Simulation summary

(101)-oriented alpha-cristobalite SiO$_{2}$ with 4.9 Q3 Si-OH surface sites per nm², band of the bend of OH bonded to Si (the higher in wavenumber of 2 such; 2 modes per cell) at the reacting site after the step O-SiMe3* + Sn(NMe2)4 → O-Sn(NMe2)3* + SiMe3(NMe2) (earlier: SiMe3(NMe2) binds at O-H and loses NMe2 as HNMe2), 1.6 nm² cell by rev-vdW-DF2 (remark: not checked against measurements; the product may have lower forms) → integrated IR absorption intensity per cell, polarised along the surface normal 21 km/mol